compound; symmetry; case; theory; remark; result
indium gallium oxide InGaO3; R3c; (0001) biaxial strain, ε = +3%; DFT (PBEsol); -; strain along the (0001) plane normal -2.487 %
Rb2FBr; P4/mbm; P = 8 GPa; HSE06@PBE; -; computed minimum direct energy gap 5.848 eV
IrPdGeSi; Pm; -; DFT (r2SCAN); -; enthalpy of formation -0.5 eV per atom
lanthanum manganese chromium germanide LaMnCrGe2; I-4m2; -; DFT (PBE); not the ground state; "calculated density 6.889 g/cm3; ⟨d_NN⟩ 2.627 Å; lattice constant a 4.137 Å; lattice parameter c 11.02 Å; mean Cr-site bond distance (CN = 4) 2.473 Å"
ordered NiGe0.125Si0.875; Cm; -; DFT (r2SCAN); doubtful: it includes the strain energy of another functional's geometry; enthalpy of formation -0.4 eV per atom
MgCdZn2Te4; Pm; -; GLLB-SC; -; electron band mass 0.12 mₑ
aluminum indium antimonide Al5InSb6; P31m; (0001) biaxial strain, ε = -1%; DFT (LDA); -; "lattice constant a 7.470 Å; lattice parameter c 7.215 Å; calculated density 4.668 g/cm3; ⟨d_NN⟩ 2.646 Å; minimum first-shell distance around Sb 2.622 Å; longest Sb–neighbour distance in the first coordination sphere 2.790 Å"
Th3B2C3; P2/m; uniaxial [001] strain of +2%; DFT (PBEsol); -; average volume per atom 16 A^3/atom
ordered SrHf0.5Zr0.5O3; P4/mmm; P = 10 GPa; HSE06@PBE; -; computed band gap 5.5 eV
AgMg; Pm-3m; -; DFT (PBEsol); -; "N(E) within ~0.2 eV of E_F 0.272 states/eV per atom; Fermi-surface average of v_F 12.80 10⁵ m/s"
ordered Pb3Cd0.5Zn0.5Se4; P2/m; (001) biaxial strain, ε = +3%; DFT (PBE); -; "longest Zn–neighbour distance in the first coordination sphere 2.410 Å; strain along the (001) plane normal -1.492 %"
wurtzite BeS; P63mc; -; AM05; -; electron band mass 0.42 mₑ